NaCdSn (Imm2) | Eliashberg theory (on r2SCAN's linear response, with PBEsol's spin-orbit correction) | Sommerfeld coefficient γ in r2SCAN, with any correction for spin-orbit coupling 3.04 mJ/(mol K²) | superconducting temperature by anisotropic Eliashberg theory in r2SCAN, with any correction for spin-orbit coupling 2.3 K | electron-phonon coupling λ 0.88 | superconducting temperature by isotropic Eliashberg theory in r2SCAN, with any correction for spin-orbit coupling 2.2 K | spread of the superconducting gap over the Fermi surface in r2SCAN, with any correction for spin-orbit coupling 47 % | London penetration depth without defects in r2SCAN, with any correction for spin-orbit coupling 91 nm
LiNbO3-type magnesium metatitanate (R3c), gap: G0W0 | derived from HSE06, and from the Bethe-Salpeter equation (on r2SCAN's bands, from G0W0's gap), with any spin-orbit correction | photon energy of the first bright exciton, with its try's spin-orbit shift 4.95 eV